Computed values

LDA on r2SCAN+rVV10 geometries predicts that a shorted capacitor of polar (Pca21) Hf0.5Zr0.5O2 (001) on Ti-ended TiN(111) and under Ta(110) (8 cation planes thick, ordered alloy, rock-salt TiN and bcc Ta strained to fit the film, abrupt single-domain model, polarization counted from cubic fluorite) (remark: not checked against measurements; such voltages were far off in lab checks, mostly with the wrong sign) has a Vbi at D = 0 (top electron barrier minus bottom) of 0.58 V.

r2SCAN+rVV10 gives a Hf atom (in C6H16HfN2; bonded to 2 N, and to 3 O of the surface) of the adsorbed product of the step O-H* + O-Hf(NEtMe)3* → (O)2Hf(NEtMe)2* + HNEtMe (earlier: Hf(NEtMe)4 binds at O-H and loses NEtMe as HNEtMe) on hydroxylated (001) face of monoclinic-phase ZrO2 bearing 7.5 bridging OH groups per square nanometer (surface concentration Γ = 0.93 nm⁻²) (remark: the product may have lower forms) a shortest Hf–N bond length of 2.04 Å, a max. Hf-N bond distance of 2.22 Å, a min. Hf-O bond length (to surface) of 1.98 Å, a longest adsorbate–surface Hf–O bond of 2.04 Å and a height h above the top non-H atom of the adsorbate-free slab of 0.9 Å.

r2SCAN gives migration of O along a Σ3 [1-10](111) symmetric tilt grain boundary in fcc-Ir (remark: this method missed its lab check) a Q along [1-10] (formation + migration) of 2.77 eV, a Q along [11-2] (formation + migration) of 2.77 eV, an activation energy in the easiest direction minus the bulk value of -0.10 eV and an effective boundary activation energy with segregation, Qgb + E_seg, minus the bulk activation energy (lowest-Q direction) of -0.28 eV.

LAK on r2SCAN geometries predicts that a Zn atom (bonded to 4 O; 3.94 Å from the defect) at an O vacancy with one H 2.8 Å away (charge -1; as H on metal; the missing O was bonded to 1 Ga and 2 Zn; the metals nearest to the vacant site are Zn at 1.5 Å, Ga at 1.6 Å, Zn at 1.9 Å, Zn at 3.2 Å and Zn at 3.5 Å) in amorphous gallium zinc oxide with an atomic Ga:Zn ratio of 1:5 (remark: such values missed their lab check; a learned potential made the glass; metals trap two of the electrons, and in HSE06 such forms are almost never as stable as charge +1; the sign means little, as η is near 1) has a nuclear quadrupole coupling constant C_Q of ⁶⁷Zn of 21.4 MHz.